amorphous Si87Mg13 oxynitride with 80% N
functional: r²SCAN+rVV10
remark: a learned potential made the glass; this method failed its lab check; its conductivities tend to be low
100 K thermal conductivity by the Allen-Feldman (AF) method: 0.484 W/(m·K)
150 K thermal conductivity by the Allen-Feldman (AF) method: 0.781 W/(m·K)
200 K thermal conductivity by the Allen-Feldman (AF) method: 1.01 W/(m·K)
250 K thermal conductivity by the Allen-Feldman (AF) method: 1.18 W/(m·K)
400 K thermal conductivity by the Allen-Feldman (AF) method: 1.49 W/(m·K)
500 K thermal conductivity by the Allen-Feldman (AF) method: 1.59 W/(m·K)

glassy Si–Ca–O–N (35.3 at.% Si, 5.7 at.% Ca, 24.2 at.% O and 34.8 at.% N)
functional: r²SCAN+rVV10
remark: a learned potential made the glass
average Born dynamical charge of calcium: 2.45 e
average Born dynamical charge of nitrogen: -2.27 e
average Born dynamical charge of oxygen: -1.93 e
average Born dynamical charge of silicon: 3.16 e

glassy Al–Si–O–N (24 at.% Al, 18.1 at.% Si, 29.5 at.% O and 28.4 at.% N)
functional: r²SCAN+rVV10
remark: a learned potential made the glass; this method failed its lab check; its conductivities tend to be low
600 K thermal conductivity by the Allen-Feldman (AF) method: 1.71 W/(m·K)

glassy Sn–W–In–O (24.2 at.% Sn, 4.8 at.% W, 3.2 at.% In and 67.7 at.% O)
functional: r²SCAN+rVV10
remark: a learned potential made the glass
average Born dynamical charge of indium: 3.53 e
average Born dynamical charge of oxygen: -2.09 e
average Born dynamical charge of tin: 4.23 e
average Born dynamical charge of tungsten: 5.67 e

amorphous Ta58La42 oxide
functional: r²SCAN+rVV10
remark: a learned potential made the glass
vibrational specific heat (harmonic, T = 100 K): 0.141 J g⁻¹ K⁻¹
vibrational specific heat (harmonic, T = 150 K): 0.200 J g⁻¹ K⁻¹
vibrational specific heat (harmonic, T = 200 K): 0.244 J g⁻¹ K⁻¹
vibrational specific heat (harmonic, T = 250 K): 0.277 J g⁻¹ K⁻¹
vibrational specific heat (harmonic, T = 300 K): 0.301 J g⁻¹ K⁻¹
vibrational specific heat (harmonic, T = 400 K): 0.333 J g⁻¹ K⁻¹

amorphous Si56Al44 oxide
functional: r²SCAN+rVV10
remark: a learned potential made the glass; this method failed its lab check; its conductivities tend to be low
600 K thermal conductivity by the Allen-Feldman (AF) method: 1.20 W/(m·K)

glassy GaAsTe (atomic ratio Ga:As:Te = 17:50:33)
functional: r²SCAN+rVV10
remark: a learned potential made the glass; its conductivities tend to be high
glass-limit thermal conductivity at 300 K from Cahill's formula: 0.31 W/(m·K)
Cahill–Pohl κ_min(T → ∞): 0.32 W/(m·K)
speed of sound (longitudinal): 2.57 km/s
transverse sound velocity: 1.42 km/s

glassy Sn–Ge–Zn–O (22.6 at.% Sn, 7.7 at.% Ge, 4.5 at.% Zn and 65.2 at.% O)
functional: r²SCAN+rVV10
remark: a learned potential made the glass
vibrational specific heat (harmonic, T = 100 K): 0.172 J g⁻¹ K⁻¹
vibrational specific heat (harmonic, T = 150 K): 0.254 J g⁻¹ K⁻¹
vibrational specific heat (harmonic, T = 200 K): 0.319 J g⁻¹ K⁻¹
vibrational specific heat (harmonic, T = 250 K): 0.369 J g⁻¹ K⁻¹
vibrational specific heat (harmonic, T = 300 K): 0.406 J g⁻¹ K⁻¹
vibrational specific heat (harmonic, T = 400 K): 0.454 J g⁻¹ K⁻¹